DFT results

| compound | space group | method | density [g/cc] | cohesive energy [eV atom⁻¹] | D(E$_F$) [per eV per atom] |
|---|---|---|---|---|---|
| Mn3Co4AlC | Pmmm | r²SCAN | 7.22 | 4.56 | 0.59 |